Computed values

Task: estimate the r²SCAN result for TiPtAuLi (No. 119).
Answer: mass per unit volume 12.28 g/cm3, nearest-neighbor distance averaged over all atoms 2.698 Å, lattice parameter along the a axis 4.405 Å, c 6.229 Å and ⟨d⟩ from the Li site to its 12 NNs 2.837 Å

Task: estimate the r²SCAN result for half-Heusler TiPtGe (+0.8% biaxial strain in the (001) plane).
Answer: mass per unit volume 9.889 g/cm3, nearest-neighbor distance averaged over all atoms 2.582 Å, distance from platinum to the closest atom in its first coordination shell 2.582 Å, largest Pt–ligand distance in the first coordination shell 2.582 Å and strain component in the direction normal to (001) -0.956 %